Crystal, System, Functional, Remark, Result
Si–Ge bond cleavage in SiH(OH)₂-GeH₃ (a cluster model of SiGe) by aqueous F⁻ in the presence of NH₄⁺, "3 further explicit waters, etchant at 1 mol/L, its parts already together, associative path", PBE0-D3(BJ)/SMD//B3LYP-D4, this method missed its lab check; the change with temperature is unreliable; ωB97M-V's barriers for Ge and SiGe are far above those from measured etch rates, common logarithm of the transition-state theory (TST) rate per bond per second with 1 molar pre-associated etchant at 80 °C 6.1
Si–O bond cleavage in Si(OSiH₃)F₂-OSiH₃ (a cluster model of SiO₂) by HF₂⁻ in aqueous solution, "4 further explicit waters, etchant at 1 mol/L, associative path", LC-ωPBE-D3(BJ)/SMD//B3LYP-D4, "this method missed its lab check; the change with temperature is unreliable; rough, as its top isn't a saddle", "log10 k (Eyring, per bond, k in s⁻¹, 80 °C, 1 M etchant) 6.5"
Si–H bond-breaking reaction in the aqueous acid hydrolysis of SiH₃-H by H₃O⁺, "3 further explicit waters, etchant at 1 mol/L, direct path with no adduct", PBE0-D3(BJ)/SMD//B3LYP-D4, "this method missed its lab check; the change with temperature is unreliable; probably too high, as the hydronium must stay beside the bond", "log10 k (Eyring, per bond, k in s⁻¹, 80 °C, 1 M etchant) -6.8; log10 k (Eyring, per bond, k in s⁻¹, 160 °C, 1 M etchant) -4.7"
cleavage of the Ge–O bond by H₂O₂ (O–O bond retained) in water for the Ge(OGeH₃)(OH)₂-OGeH₃ cluster model of GeO₂, "3 further explicit waters, etchant at 1 mol/L, associative path", PBE0-D3(BJ)/SMD//B3LYP-D4, this method missed its lab check; the change with temperature is unreliable, "log10 k (Eyring, per bond, k in s⁻¹, 80 °C, 1 M etchant) 2.9"
the aqueous cleavage of the Si-N bond of Si(NH2)(OH)2-N(SiH3)2 (a cluster model of silicon nitride) by H3PO4 with H3O⁺, "3 further explicit waters, etchant at 1 mol/L, its parts already together, associative path", ωB97M-V/C-PCM//B3LYP-D4, "this method missed its lab check; the change with temperature is unreliable; probably overstates the barrier, as another protonated group would leave first; ωB97M-V's Si-N barriers are far below those from measured etch rates", common logarithm of the transition-state theory (TST) rate per bond per second with 1 molar pre-associated etchant at 80 °C 4.2; common logarithm of the transition-state theory (TST) rate per bond per second with 1 molar pre-associated etchant at 160 °C 5.1
the aqueous cleavage of the Si-O bond of Si(OSiH3)F2-OSiH3 (a cluster model of SiO2) by acid hydrolysis with H3O⁺, "2 further explicit waters, etchant at 1 mol/L, associative path", r2SCAN-D4/SMD//B3LYP-D4, "this method missed its lab check; the change with temperature is unreliable; a lower path may exist; probably too high, as the hydronium must stay beside the bond", "log10 k (Eyring, per bond, k in s⁻¹, 80 °C, 1 M etchant) -0.9; log10 k (Eyring, per bond, k in s⁻¹, 160 °C, 1 M etchant) 0.0"
aqueous cleavage of the Si-H bond of Si-H on the dimer of a nine-atom cage cut from Si(100) and capped with H (a cluster model of silicon) by F⁻ with NH4⁺, "3 further explicit waters, etchant at 1 mol/L, its parts already together, associative path", LC-ωPBE-D3(BJ)/SMD//B3LYP-D4, this method missed its lab check; the change with temperature is unreliable, common logarithm of the transition-state theory (TST) rate per bond per second with 1 molar pre-associated etchant at 80 °C -7.2
the aqueous cleavage of the Sn-O bond of Sn(OH)3-OSn(OH)2CH3 (a cluster model of a tin-oxo resist) by H3PO4, "3 further explicit waters, etchant at 1 mol/L, a path on which the metal first binds the new group", PBE0-D3(BJ)/SMD//B3LYP-D4, "this method missed its lab check; the change with temperature is unreliable; rough, as its top isn't a saddle; the metal has fewer neighbors than in many solids, so may react far more easily than its film; the metal may hold too few waters; ωB97M-V's barriers on metals are below measured ones; forms with a further bridge, which can be much lower, were left out", "log10 k (Eyring, per bond, k in s⁻¹, 80 °C, 1 M etchant) 7.3; log10 k (Eyring, per bond, k in s⁻¹, 160 °C, 1 M etchant) 8.3"
"the aqueous oxidation of the Si-Si bond of SiHF-Si on an edge of a ten-atom cage cut from silicon and capped with H, as on a (100) face (a cluster model of silicon) by ClO⁻", "3 further explicit waters, etchant at 1 mol/L, multistep oxidation", PBE0-D3(BJ)/SMD//B3LYP-D4, "this method missed its lab check; the change with temperature is unreliable; only the oxidant's O transfer was searched, and its Cl transfer may be much faster", "log10 k (Eyring, per bond, k in s⁻¹, 80 °C, 1 M etchant) 4.5"
the aqueous cleavage of the Si-Si bond of SiH2(OH)-SiH3 (a cluster model of silicon) by HF with H3O⁺, "3 further explicit waters, etchant at 1 mol/L, its parts already together, associative path", r2SCAN-D4/SMD//B3LYP-D4, this method missed its lab check; the change with temperature is unreliable, common logarithm of the transition-state theory (TST) rate per bond per second with 1 molar pre-associated etchant at 80 °C -3.7
aqueous-phase Si–C scission by OH⁻ in the SiF₃-CH₂Si(OH)₃ cluster model of SiC or SiCO, "3 further explicit waters, etchant at 1 mol/L, associative path", PBE0-D3(BJ)/SMD//B3LYP-D4, this method missed its lab check; the change with temperature is unreliable, "log10 k (Eyring, per bond, k in s⁻¹, 80 °C, 1 M etchant) -7.5"
aqueous reaction of water with the ZrO₂ model cluster Zr(OH)₃-OZr(OH)₃ that breaks the Zr–O bond, "1 further explicit water, in pure water, hydrolysis", LC-ωPBE-D3(BJ)/SMD//B3LYP-D4, "this method missed its lab check; the change with temperature is unreliable; the metal has fewer neighbors than in many solids, so may react far more easily than its film; the metal may hold too few waters; ωB97M-V's barriers on metals are below measured ones; forms with a further bridge, which can be much lower, were left out", log10 of the Eyring rate constant per bond (s⁻¹) in pure water at 80 °C 5.6; log10 of the Eyring rate constant per bond (s⁻¹) in pure water at 160 °C 7.0
cleavage of the Si–O bond by H₃PO₄ in water for the Si(OH)₂F-OSiH₃ cluster model of SiO₂, "no further explicit waters, etchant at 1 mol/L, associative path", r2SCAN-D4/SMD//B3LYP-D4, this method missed its lab check; the change with temperature is unreliable, "log10 k (Eyring, per bond, k in s⁻¹, 80 °C, 1 M etchant) 3.3; log10 k (Eyring, per bond, k in s⁻¹, 160 °C, 1 M etchant) 3.4"
aqueous-phase H₃PO₄ attack that cleaves the Ti–O bond of the Ti-silicate model cluster TiF₃-OSi(OH)₃, "3 further explicit waters, etchant at 1 mol/L, a path on which the metal first binds the new group", LC-ωPBE-D3(BJ)/SMD//B3LYP-D4, "this method missed its lab check; the change with temperature is unreliable; the metal has fewer neighbors than in many solids, so may react far more easily than its film; the metal may hold too few waters; ωB97M-V's barriers on metals are below measured ones; forms with a further bridge, which can be much lower, were left out", "log10 k (Eyring, per bond, k in s⁻¹, 80 °C, 1 M etchant) 5.7; log10 k (Eyring, per bond, k in s⁻¹, 160 °C, 1 M etchant) 7.0"
the aqueous cleavage of the Si-O bond of SiF3-OSiH3 (a cluster model of SiO2) by HF2⁻, "4 further explicit waters, etchant at 1 mol/L, associative path", LC-ωPBE-D3(BJ)/SMD//B3LYP-D4, this method missed its lab check; the change with temperature is unreliable, "log10 k (Eyring, per bond, k in s⁻¹, 80 °C, 1 M etchant) 6.8"
cleavage of the Si–H bond in Si(SiH₃)₃-H (Si cluster model) by aqueous OH⁻, "no further explicit waters, etchant at 1 mol/L, associative path", r2SCAN-D4/SMD//B3LYP-D4, this method missed its lab check; the change with temperature is unreliable; with so few waters the barrier may be far off, "log10 k (Eyring, per bond, k in s⁻¹, 80 °C, 1 M etchant) 6.5"
aqueous cleavage of the Si-Si bond of SiH(OSiH3)2-SiH3 (a cluster model of silicon's native oxide) by acid hydrolysis with H3O⁺, "3 further explicit waters, etchant at 1 mol/L, direct path with no adduct", r2SCAN-D4/SMD//B3LYP-D4, "this method missed its lab check; the change with temperature is unreliable; probably too high, as the hydronium must stay beside the bond", "log10 k (Eyring, per bond, k in s⁻¹, 80 °C, 1 M etchant) -11.0; log10 k (Eyring, per bond, k in s⁻¹, 160 °C, 1 M etchant) -8.5"
"aqueous HF/H₃O⁺ cleavage of the Ge–Ge bond in GeH(GeH₃)₂–GeH₃, a cluster model for germanium", "3 further explicit waters, etchant at 1 mol/L, its parts already together, dissociative path", PBE0-D3(BJ)/SMD//B3LYP-D4, this method missed its lab check; the change with temperature is unreliable; ωB97M-V's barriers for Ge and SiGe are far above those from measured etch rates, common logarithm of the transition-state theory (TST) rate per bond per second with 1 molar pre-associated etchant at 80 °C -13.7
"cleavage, in aqueous solution, of the Si-O bond of the cluster Si(CH₃)(OH)₂-OSi(OH)₃ modelling a low-k organosilicate, by HO₂⁻ with an unbroken O-O bond", "3 further explicit waters, etchant at 1 mol/L, associative path", PBE0-D3(BJ)/SMD//B3LYP-D4, this method missed its lab check; the change with temperature is unreliable, "log10 k (Eyring, per bond, k in s⁻¹, 80 °C, 1 M etchant) 1.6"
the aqueous cleavage of the In-P bond of In(OH)2(H2O)-PH2 (a cluster model of InP) by acid hydrolysis with H3O⁺, "6 further explicit waters, etchant at 1 mol/L, hydrolysis", LC-ωPBE-D3(BJ)/SMD//B3LYP-D4, "this method missed its lab check; the change with temperature is unreliable; the metal has fewer neighbors than in many solids, so may react far more easily than its film; the metal may hold too few waters; ωB97M-V's barriers on metals are below measured ones", "log10 k (Eyring, per bond, k in s⁻¹, 80 °C, 1 M etchant) 3.1; log10 k (Eyring, per bond, k in s⁻¹, 160 °C, 1 M etchant) 4.8"
the aqueous cleavage of the Si-N bond of SiF3-NHBH2 (a cluster model of SiBN) by water, "3 further explicit waters, in pure water, associative path", PBE0-D3(BJ)/SMD//B3LYP-D4, this method missed its lab check; the change with temperature is unreliable; ωB97M-V's Si-N barriers are far below those from measured etch rates, log10 of the Eyring rate constant per bond (s⁻¹) in pure water at 80 °C 4.5; log10 of the Eyring rate constant per bond (s⁻¹) in pure water at 160 °C 4.6
Ge–O bond cleavage in GeH₃-OH by F⁻ in aqueous solution, "3 further explicit waters, etchant at 1 mol/L, associative path", ωB97M-V/C-PCM//B3LYP-D4, "this method missed its lab check; the change with temperature is unreliable; rough, as its top isn't a saddle", "log10 k (Eyring, per bond, k in s⁻¹, 80 °C, 1 M etchant) -2.5"
"aqueous etch step in which water, assisted by NH₃, cleaves the Si-Si bond of the Si cluster model SiH₂F-SiH₃", "3 further explicit waters, etchant at 1 mol/L, associative path", PBE0-D3(BJ)/SMD//B3LYP-D4, this method missed its lab check; the change with temperature is unreliable, "log10 k (Eyring, per bond, k in s⁻¹, 80 °C, 1 M etchant) 5.4"
reaction in water of the OH⁻ anion with the silicon nitride model compound Si(NH₂)₂F-NHSiH₃ to break the Si–N bond, "6 further explicit waters, etchant at 1 mol/L, associative path", ωB97M-V/C-PCM//B3LYP-D4, this method missed its lab check; the change with temperature is unreliable; ωB97M-V's Si-N barriers are far below those from measured etch rates, "log10 k (Eyring, per bond, k in s⁻¹, 80 °C, 1 M etchant) 4.3"
aqueous cleavage of the Si-N bond of Si(SiH3)3-NHSiH3 (a cluster model of silicon-rich nitride) by water, "3 further explicit waters, in pure water, associative path", ωB97M-V/C-PCM//B3LYP-D4, this method missed its lab check; the change with temperature is unreliable; ωB97M-V's Si-N barriers are far below those from measured etch rates, log10 of the Eyring rate constant per bond (s⁻¹) in pure water at 80 °C -5.1; log10 of the Eyring rate constant per bond (s⁻¹) in pure water at 160 °C -3.5
Mo–O bond cleavage in MoO₂(OH)-OMoO₂OH (a cluster model of MoO₃) by HF₂⁻ in aqueous solution, "6 further explicit waters, etchant at 1 mol/L, a path on which the metal first binds the new group", ωB97M-V/C-PCM//B3LYP-D4, "this method missed its lab check; the change with temperature is unreliable; the metal has fewer neighbors than in many solids, so may react far more easily than its film; the metal may hold too few waters; ωB97M-V's barriers on metals are below measured ones; forms with a further bridge, which can be much lower, were left out", "log10 k (Eyring, per bond, k in s⁻¹, 80 °C, 1 M etchant) 7.7"
"Ge-H scission by OH⁻ (aq., GeH(SiH₃)(OH)-H cluster for SiGe)", "3 further explicit waters, etchant at 1 mol/L, associative path", r2SCAN-D4/SMD//B3LYP-D4, "this method missed its lab check; the change with temperature is unreliable; rough, as its top isn't a saddle; ωB97M-V's barriers for Ge and SiGe are far above those from measured etch rates", "log10 k (Eyring, per bond, k in s⁻¹, 80 °C, 1 M etchant) -1.8"
"GeH₂(GeH₃)-GeH₃ + H₂O₂ reaction in water (Ge–Ge bond oxidation, Ge cluster model)", "1 further explicit water, etchant at 1 mol/L, one-step oxidation", ωB97M-V/C-PCM//B3LYP-D4, this method missed its lab check; the change with temperature is unreliable; ωB97M-V's barriers for Ge and SiGe are far above those from measured etch rates, "log10 k (Eyring, per bond, k in s⁻¹, 80 °C, 1 M etchant) -16.0"
aqueous oxidation of the Si-As bond of SiH2(OH)-AsH2 (a cluster model of arsenic-doped silicon) by H2O2 with HCl, "3 further explicit waters, etchant at 1 mol/L, its parts already together, multistep oxidation", r2SCAN-D4/SMD//B3LYP-D4, this method missed its lab check; the change with temperature is unreliable, common logarithm of the transition-state theory (TST) rate per bond per second with 1 molar pre-associated etchant at 80 °C 3.7
aqueous Ge-O scission with F⁻ as the etching species (GeH₂(SiH₃)-OH cluster for SiGe), "3 further explicit waters, etchant at 1 mol/L, associative path", ωB97M-V/SMD//B3LYP-D4, "this method missed its lab check; the change with temperature is unreliable; rough, as its top isn't a saddle", "log10 k (Eyring, per bond, k in s⁻¹, 80 °C, 1 M etchant) -1.4"
Sc–N bond cleavage in ScCl₂(H₂O)-NHSc(OH)₂(H₂O) (a cluster model of ScN) by HF₂⁻ in aqueous solution, "3 further explicit waters, etchant at 1 mol/L, a path on which the metal first binds the new group", ωB97M-V/C-PCM//B3LYP-D4, "this method missed its lab check; the change with temperature is unreliable; rough, as its top isn't a saddle; the metal has fewer neighbors than in many solids, so may react far more easily than its film; the metal may hold too few waters; ωB97M-V's barriers on metals are below measured ones; forms with a further bridge, which can be much lower, were left out", "log10 k (Eyring, per bond, k in s⁻¹, 80 °C, 1 M etchant) 3.7"
the aqueous oxidation of the Si-H bond of Si(GeH3)3-H (a cluster model of SiGe) by H2O2 with F⁻, "3 further explicit waters, etchant at 1 mol/L, its parts already together, multistep oxidation", LC-ωPBE-D3(BJ)/SMD//B3LYP-D4, this method missed its lab check; the change with temperature is unreliable, common logarithm of the transition-state theory (TST) rate per bond per second with 1 molar pre-associated etchant at 80 °C -11.9